Calculated properties

At the ωB97M-V without VV10//ωB97X-D3(BJ) level, gaseous SnO (name: tin monoxide) (remark: not checked against measurements) shows a mean static electronic polarizability of 6.18 Å³.
At the r2SCAN+rVV10 level, wurtzite-type GaN with scandium substituted on 37.5% of the cation sites (stress-free, Ga30Sc18N48 SQS supercell, one configuration) shows an effective coordination number of Ga of 4.0, a mean bond length of Ga of 1.962 Å, an effective coordination number of Sc of 4.0, a mean bond length of Sc of 2.077 Å, an effective coordination number of N of 3.9 and a mean bond length of N of 1.997 Å.
According to DFT (PBEsol), the band of the Ge-H stretch of GeH bonded to three Ge (one mode per cell) at the reacting site before the step AsH3(g) → AsH2* + H* (at two bonded surface atoms (bare Ge and bare Ge)) on (110)-oriented germanium with hydrogen surface termination outside the reaction site (lateral cell size 1.4 nm²) (remark: not checked against measurements) has an infrared intensity (per cell, field normal to the surface) of 15 km/mol.
At the DFT (PBEsol) level, Cu on Ta's site at the 1/2⟨111⟩ edge dislocation in Ta in Im-3m (Burgers vector 1/2⟨111⟩, line along ⟨112⟩, glide plane (110), one defect per 8.0 Å of line) shows a distance from Cu to its nearest atom (in the bulk) of 2.82 Å and a Löwdin charge of Cu (in the bulk) of 0.68 e.
According to r2SCAN + Landauer transport, O at the Σ5 (310)[001] symmetric tilt grain boundary in fcc Cu (at interstitial sites, 1.24 atoms nm⁻² of solute) (remark: this method missed its lab check on pure metals' clean boundaries) has a specific resistance added to the clean boundary's of 0.154 fΩ m², a specific resistance of 0.307 fΩ m², a mean electron reflection probability of 26.0 % and a Landauer conductance per area of 0.8468 ×10¹⁵ S/m².
At the r2SCAN meta-GGA level, the vacancy left by removing one Pd atom from the Pd-terminated (10-11) surface of Fe2P-type Pd2Si (unreconstructed surface, lowest-energy termination) (remark: this method missed its lab check on pure metals' adatoms; a lower path may exist; the crystal distorts easily, so it may depend on the cell; the path runs obliquely to this direction) shows a migration barrier (along [010]) of 1.75 eV, an activation energy of diffusion, formation plus migration (along [010], stoichiometric crystal at 300 °C) of 2.04 eV, a migration barrier (across [010]) of 1.75 eV and an activation energy of diffusion, formation plus migration (across [010], stoichiometric crystal at 300 °C) of 2.04 eV.
According to scalar-relativistic PBE0, a neutral Ag atom interacting with a neutral Cs atom in vacuum (lowest-energy electronic solution found, classical scattering integral over the repulsive part of the pair potential, energy as E_CM) (remark: not checked against measurements) has a momentum-transfer cross section (at 100 eV) of 5.47 Å², a momentum-transfer cross section (at 300 eV) of 3.58 Å², a momentum-transfer cross section (at 1000 eV) of 2.06 Å² and a momentum-transfer cross section (at 3000 eV) of 1.11 Å².
At the optB88-vdW//r2SCAN+rVV10 level, diethyl disulfide adsorbed on OH-terminated amorphous HfO2 (6.7 OH nm⁻²) (lateral cell area: 1.19 nm²) (remark: not checked against measurements; one patch of a glass that a learned potential made) shows a molecular adsorption energy (negative if bound) of -1.35 eV.
According to r2SCAN+rVV10, the reaction HfI* + 3 F* → Hf vacancy + HfF3I(g) at a top Hf atom (originally bonded to 6 F) on glassy HfF4 (lateral cell area of 1.39 nm²) (remark: not checked against measurements; one site of one small amorphous model) has a desorption energy of the etch product of 3.01 eV.
At the r2SCAN+rVV10 level, rutile TiO2 with 2 Ti replaced by La and 1 oxygen vacancy in a supercell of 8 formula units (lowest-energy configuration found, (110) film coherently strained to SnO2, space group P1) (remark: not checked against measurements; the rutile cell is probably only metastable; the rutile cell is partly reconstructed; for one orientation of the dopants) shows a mean bond length of Ti of 1.871 Å, a shortest bond of Ti of 1.721 Å, an effective coordination number of Ti of 4.6, a largest displacement of Ti from its ideal site of 0.85 Å, a mean bond length of La of 2.434 Å and a shortest bond of La of 2.299 Å.
At the ωB97M-V//ωB97X-D3(BJ) level, gaseous InMe2(OH2) (name: aquadimethylindium) shows a In 5p share of the orbital emptied by vertical ionization of 39 %, a In 5s share of the orbital emptied by vertical ionization of 27 %, a C 2p share of the orbital emptied by vertical ionization of 19 %, a H 1s share of the orbital emptied by vertical ionization of 4 %, a share of the orbital emptied by vertical ionization that lies outside the free atoms' occupied shells of 7 % and a root-mean-square radius of the orbital emptied by vertical ionization of 2.0 Å.
At the r2SCAN+rVV10 level, (Sc, Ta):ZrO2, antipolar orthorhombic Pbca, Sc/(all cations) = 6.25%, Ta/(all cations) = 6.25% (stress-free, Zr28Sc2Ta2O64 SQS supercell, one configuration) shows a volume per cation site of 33.35 Å³.
At the LAK level, C replacing O in the W(110)/m-HfO2(010)/W(110) MIM stack (1.4 Å from the outermost atomic plane of the electrode at interface 1, coordinated by 1 Hf and 2 W, 9.4×10¹³ cm⁻²) (remark: one site in one model; the defect moves or rebonds away from this site) shows a number of Bader electrons that the electrode gains from the defect of -0.57 and a Bader charge of the C atom of -1.90 e.
At the HSE06 ΔSCF on r2SCAN geometries level, N on O's site next to Si on Ga's site in InGaZnO4 in P2/m (Ga and Zn ordered in rows, charge 0, on the O site with 2 Ga at 1.90 Å and 2 Zn at 1.99 to 2.34 Å, atom: Si with 3 O at 1.66 to 1.69 Å and 1 N at 1.70 Å, part of the defect) (remark: such values missed their lab check; the frozen core may make Si's shifts 10 to 20% too large) shows a core-level Si 2p binding-energy shift (relative to Si on Ga's site at charge +1) of -1.00 eV.
At the harmonic transition-state theory on optB88-vdW//rev-vdW-DF2 level, Ni–I bond scission of NiI* to Ni* + I* over the Si termination of NiSi2(111) (remark: the same calculation in rev-vdW-DF2 missed its lab check on barriers) shows a log10 of the forward rate constant in s⁻¹ (200 °C) of 7.5, a log10 of the forward rate constant in s⁻¹ (300 °C) of 8.3, a log10 of the forward rate constant in s⁻¹ (400 °C) of 8.9 and a log10 of the backward rate constant in s⁻¹ (300 °C, per site at unit coverages) of 8.9.
According to r2SCAN meta-GGA, interstitial H in amorphous In-Zn oxide (In:Zn = 2:1) (charge -1, as a hydroxyl whose O is bonded to In at 2.22 Å, In at 2.24 Å, In at 2.65 Å, with the next O 2.18 Å from H) (remark: a learned potential made the glass; this method's wavenumbers just missed their lab check) has a harmonic O-H stretch wavenumber of 3578 cm-1, a O-H bond length of 0.974 Å and a Bader charge of H of 0.59 e.
At the r2SCAN-D4//ωB97X-D3(BJ) level, the electron-induced ion-pair dissociation of gaseous CoCl(CO) into CO⁺ and CoCl⁻ (remark: not checked against measurements) shows a thermochemical threshold energy at 0 K of 14.60 eV.
At the r2SCAN+rVV10 level, one Ar atom in Nb2O5 glass (most stable site in a single supercell, center 2.73 Å from the nearest unperturbed host atom, shortest guest–host distance d(Ar–O) = 2.88 Å, static) (remark: a learned potential made the glass) shows a harmonic wavenumber of the guest with the glass held still (highest mode) of 160 cm-1, a harmonic wavenumber of the guest with the glass held still (2nd highest mode) of 140 cm-1 and a harmonic wavenumber of the guest with the glass held still (3rd highest mode) of 90 cm-1.
According to PBEsol on HSE06 geometries, interstitial H next to interstitial H in β-Si3N4 in P63/m (charge -1, spin 1/2, about Cs symmetry, nucleus: Si with 4 N at 1.70 to 1.74 Å, 3.13 Å from the atom with the most spin) (remark: this charge is never the stable one; the isotropic part lacks core polarization) has an isotropic ²⁹Si hyperfine coupling a of -118 MHz and an axial ²⁹Si hyperfine coupling b (A∥ = a + 2b) of -5.76 MHz.
At the PBEsol ΔSCF on r2SCAN geometries level, the V_Ga–O_As center in zinc-blende gallium(III) arsenide in F-43m (charge -2, atom: Ga with 1 O at 2.00 Å and 3 As at 2.47 to 2.51 Å, 2.0 Å from the defect) (remark: such values missed their lab check, which had only other elements; one k-point can split like atoms by about 0.3 eV) shows a core-level Ga 2p binding-energy shift (relative to the perfect crystal) of -0.01 eV.
According to PBE0-D3(BJ)//ωB97X-D3(BJ), the gas-phase electron–Al(GeH3)Cl2 collision process yielding the Al(GeH3)Cl⁺ fragment ion, a neutral Cl atom and 2 free electrons (remark: not checked against measurements) has a thermochemical threshold energy at 0 K of 11.73 eV.
At the optB88-vdW//rev-vdW-DF2 level, the reaction SiH2Cl* → SiH2* + Cl* on Ru(0001) (remark: not checked against measurements) shows a reaction energy (each species adsorbed separately) of -0.55 eV.
At the scalar-relativistic r2SCAN level, an isolated pair of neutral Sr and Tl atoms (lowest electronic state found, spin-unrestricted) shows an expectation value of S² (0.8 Å apart) of 0.76, an expectation value of S² (0.9 Å apart) of 0.76, an expectation value of S² (1 Å apart) of 0.76, an expectation value of S² (1.1 Å apart) of 0.76, an expectation value of S² (1.2 Å apart) of 0.76 and an expectation value of S² (1.3 Å apart) of 0.76.
According to optB86b-vdW on r2SCAN geometries, vacancy-mediated gold diffusion in tantalum monocarbide in Fm-3m (replacing carbon, with a carbon-site vacancy as its partner) (remark: not checked against measurements) has a solute-vacancy binding energy (positive if they attract) of 0.12 eV.